Simulation summary

N at the fcc Cu Σ13(510)[001] STGB, interstitial solute, 1.02×10¹⁴ atoms/cm²
functional: r²SCAN
shortest N-Cu distance: 1.92 Å
Bader charge of the N solute: -1.25 e
expansion normal to the boundary, relative to the clean one: 0.05 Å